{"formula": "Hf8ON2", "sg": "C2/m", "xc": "r2SCAN", "ΔHf [eV atom⁻¹]": -1.26}